{"formula": "tetragonal Na2LiH2At", "sg": "I4/mmm, #139", "xc": "HSE06", "remark": "doubtful: it includes the strain energy of another functional's geometry", "ΔE_mix vs. I4/mmm Na3H2At and I4/mmm Li3H2At [meV atom⁻¹]": -5.223}